Simulation summary

Compound, Symmetry, Theory, Cell volume per atom [Å^3/atom]
NaTlGe₂Cl₆, "C2/c, monoclinic", r2SCAN+rVV10, 28.1
Ti4MoGa3, I4/mmm, r2SCAN, 15.6
Ag₂PbPuBr₈, "P1̄, triclinic", r2SCAN+U, 33.5
YNi2Zn10, Cmcm, r2SCAN, 14.4
Na₄LiNp₃N₈, "R3̄m, rhombohedral", r2SCAN, 13.9
TlZnRhF₆, "Imma, orthorhombic", r2SCAN, 15.5
Tl₃LaTm₂Te₆, "C2/m, monoclinic", r2SCAN+rVV10, 34.6
Hf₆In₂S, "Fm3̄m, cubic", r2SCAN, 21.5
Y₂Ni₈P, "Amm2, orthorhombic", r2SCAN, 13.6
Sc₂Rh₅Ge, "Pbam, orthorhombic", r2SCAN, 14.8
LaAuGa2, Cmcm, r2SCAN, 22.1
CsLaCl₄, "Pnma, orthorhombic", r2SCAN+rVV10, 29.0
CsNaZnCl₄, "P2₁/m, monoclinic", r2SCAN+rVV10, 28.0
PdRuO₄, "P2₁/c, monoclinic", r2SCAN, 10.6
C11H12Cl4CuN2, C2/c, r2SCAN+rVV10, 11.4
K₄UO₅, "P1̄, triclinic", r2SCAN, 17.9